amorphous Dy0.7Ga0.3O1.5–4H-SiC interface by r2SCAN with hybrid band edges (remark: a learned potential made the glass; this method failed a lab check: barrier for electrons; 4f levels left out) → conduction band discontinuity (barrier for electrons) -0.073 eV
Co2B(101) on a CaS(100) substrate by r2SCAN+rVV10 with HSE06 band edges (remark: this method failed a lab check: a barrier's change between two metals on one substrate) → n-type Schottky barrier height 1.23 eV, p-type Schottky barrier height 2.16 eV
α-FeSi2 contact on Si(111), with C segregated at the interface by r2SCAN with HSE06 band edges (remark: this method failed its lab check) → n-type Schottky barrier height 0.63 eV, p-type Schottky barrier height 0.49 eV
Nb(100) on a BiGaO3(001) substrate by r2SCAN+rVV10 with HSE06 band edges (remark: this method failed a lab check: a barrier's change between two metals on one substrate) → n-type Schottky barrier height 0.45 eV, p-type Schottky barrier height 2.49 eV
Ti2Ga contact on AlGaN2(0001) by r2SCAN with HSE06 band edges (remark: this method failed its lab check) → n-type Schottky barrier height 0.38 eV, p-type Schottky barrier height 3.80 eV
fcc Co(111) on a CuBS2(103) substrate by r2SCAN+rVV10 with HSE06 band edges (remark: this method failed a lab check: a barrier's change between two metals on one substrate) → n-type Schottky barrier height 1.23 eV, p-type Schottky barrier height 1.50 eV
P63/mmc Zr(0001) on Cmc21 SrBi2Ta2O9(110) by r2SCAN+rVV10 with HSE06 band edges (remark: this method failed a lab check: a barrier's change between two metals on one substrate) → n-type Schottky barrier height 0.19 eV, p-type Schottky barrier height 3.55 eV
Ag/GaAs interface with Ag(110) ∥ GaAs(110) by r²SCAN (remark: an idealized interface; this method failed its lab check on Si and Ge) → electron Schottky barrier height 0.58 eV, Schottky barrier height to p-type material, φBp 0.38 eV
YSi contact on Si(110), with P segregated at the interface by r2SCAN with HSE06 band edges (remark: this method failed its lab check) → n-type Schottky barrier height 0.46 eV, p-type Schottky barrier height 0.66 eV
MgRh contact on c-BN(001) by r2SCAN with HSE06 band edges (remark: this method failed its lab check) → n-type Schottky barrier height 3.72 eV, p-type Schottky barrier height 2.06 eV
amorphous Ba0.9Ga0.1O1.05–4H-SiC interface by r2SCAN with hybrid band edges (remark: a learned potential made the glass; this method failed a lab check: barrier for electrons) → conduction band discontinuity (barrier for electrons) -0.254 eV
P42/n Zr3Si(100) on R-3m RbLaO2(10-14) by r2SCAN+rVV10 with HSE06 band edges (remark: this method failed a lab check: a barrier's change between two metals on one substrate) → n-type Schottky barrier height 0.35 eV, p-type Schottky barrier height 4.40 eV
NbPtSi contact on AlN(0001) by r2SCAN with HSE06 band edges (remark: this method failed its lab check) → n-type Schottky barrier height 2.82 eV, p-type Schottky barrier height 2.79 eV
TiAl(110) on a NaErS2(10-14) substrate by r2SCAN+rVV10 with HSE06 band edges (remark: this method failed a lab check: a barrier's change between two metals on one substrate; 4f levels left out) → n-type Schottky barrier height 0.67 eV, p-type Schottky barrier height 2.47 eV
Cr3Ge contact on diamond(111) by r2SCAN with HSE06 band edges (remark: this method failed its lab check) → n-type Schottky barrier height 3.82 eV, p-type Schottky barrier height 1.48 eV
Nb3Ge(110) on a CdTe(110) substrate by r2SCAN+rVV10 with HSE06 band edges (remark: this method failed a lab check: a barrier's change between two metals on one substrate) → n-type Schottky barrier height 0.03 eV, p-type Schottky barrier height 1.26 eV